Calculated properties

GGA-PBEsol predicts that FeNiPt2 [P4/mmm] has a unit cell dimension a of 3.809 Å, a length of lattice vector c of 3.632 Å, a crystallographic density Dx of 15.90 g/cm^3, an average nearest-neighbor distance of 2.632 Å, a shortest bond length from Pt to its first coordination sphere of 2.632 Å and a maximum first-shell bond length around platinum of 2.694 Å. In the lab, it shows a = 3.871, c = 3.635 Å (ferronickelplatinum) and a density of 15.39 g/cm³ (ferronickelplatinum, calculated from X-ray cell).
GGA-PBEsol predicts that AlLa2O6Sc [R-3] has a unit cell dimension a of 5.556 Å, a length of lattice vector c of 13.36 Å, a crystallographic density Dx of 6.218 g/cm^3, an average nearest-neighbor distance of 2.024 Å, a shortest bond length from La to its first coordination sphere of 2.398 Å and a maximum first-shell bond length around lanthanum of 2.398 Å.